LiPd4Bi (space group C2/m, no. 12) | r2SCAN | bulk modulus 124 GPa
ordered Ba0.5Sr0.5PbO3 (space group Fm-3m, no. 225) | r2SCAN | bulk modulus 125 GPa
CaY3Ag4 (space group P4/mmm, no. 123) | r²SCAN+rVV10 | bulk modulus 66 GPa
CdGaPS (space group R3m, no. 160) | r2SCAN | bulk modulus 72 GPa